Crystal; Space group; Case; Method; Work function [eV]
Au3CuSn4; #12; (100) surface, 5.5 Å film; PBE; 4.53
ruthenium; -; (10-10) slab, about 9 Å thick, with Ni for the outermost Ru; PBE; 4.94
Cu2Al3; #166; (10-11) surface, 4.9 Å film; PBE; 4.24
ordered Zr0.5Ti0.5Si; #31; (100) surface, 7.4 Å film; r²SCAN; 3.71